| compound | symmetry | method | result |
|---|---|---|---|
| IrCaSrSi | R3m, No. 160 | r2SCAN+rVV10 | spectral width of the hyperbolic regime 0.14 eV; average interband ε₂ between 800 and 2500 nm 16 |
| Sr2YFe2GaO7 | Cc | r2SCAN+U | calculated Eg^dir 1.87 eV |